formula & system & theory & remark & result \\
\hline
HCOOH* dissociation into HCO* and OH* on Rh(100) & - & harmonic transition-state theory on r2SCAN+rVV10//rev-vdW-DF2 & the same calculation in rev-vdW-DF2 missed its lab check on barriers & log10(k$_f$/s⁻¹) at 200 °C 10.2; log10(k$_f$/s⁻¹) at 300 °C 10.4; log10(k$_f$/s⁻¹) at 400 °C 10.5; log10 of the reverse rate constant in s⁻¹ at 300 °C, per site at unit coverages 2.8; base-10 logarithm of the reactive sticking coefficient at 300 °C 0.0 \\
loss of one F atom from adsorbed CF$_3$C(O)O to the Ir(111) surface, leaving CF$_2$C(O)O* and F*, at an oxygen precoverage of 5.8 atoms per nm² & 1.03 nm² cell & harmonic transition-state theory on rev-vdW-DF2 & this method missed its lab check on clean surfaces' barriers & log10(k$_f$/s⁻¹) at 200 °C -9.4; log10(k$_f$/s⁻¹) at 300 °C -5.5; log10(k$_f$/s⁻¹) at 400 °C -2.7; log10 of the reverse rate constant in s⁻¹ at 300 °C, per site at unit coverages 0.0 \\
decomposition of surface-bound RuCl2(CO)3 to surface-bound RuCl(CO)3 and Cl on Ru(0001) with 3.9 coadsorbed CH3 per nm² & in-plane cell area 1.02 nm² & harmonic transition-state theory on r2SCAN+rVV10//rev-vdW-DF2 & the same calculation in rev-vdW-DF2 missed its lab check on clean surfaces' barriers; it may split as it lands; may be too fast, as any rise to the separated fragments isn't counted & log10(k$_f$/s⁻¹) at 200 °C 11.0; log10(k$_f$/s⁻¹) at 300 °C 11.2; log10(k$_f$/s⁻¹) at 400 °C 11.3 \\
the reaction chd* → cyclo[CH2CHCHCHCHCH]* + H* on Mo(110) precovered with 1.7 PhEt per nm² & 1.75 nm² cell, PhEt: ethylbenzene, chd: 1,3-cyclohexadiene & harmonic transition-state theory on optB88-vdW//rev-vdW-DF2 & the same calculation in rev-vdW-DF2 missed its lab check on clean surfaces' barriers; the layer rearranges into a higher form than its reference, and a lower one may exist; the search may have missed a lower arrangement of the layer; may be too fast, as any rise to the separated fragments isn't counted & log10(k$_f$/s⁻¹) at 200 °C 10.9; log10(k$_f$/s⁻¹) at 300 °C 11.4; log10(k$_f$/s⁻¹) at 400 °C 11.7 \\